Compound; Symmetry; Theory; Result
PbGe5; C2/m, monoclinic; PET-MAD-S 1.6 (machine-learned potential); average volume per atom 25.9 Å^3/atom
Zn2AsI; R3m, rhombohedral; PBEsol; "lattice parameter along the a axis 4.156 Å; lattice constant c 21.46 Å; crystallographic density Dx 5.160 g/cm3; mean nearest-neighbor separation 2.468 Å; shortest As–neighbor distance in the first coordination shell 2.345 Å; first-shell As bond distance (max.) 2.401 Å"
Al3B5N6P2; P3m1; r2SCAN+rVV10; average electron effective mass 0.07 mₑ
Cs2ClBr; Fm-3m, cubic; GW (G0W0 from PBE); calculated direct band gap 7.277 eV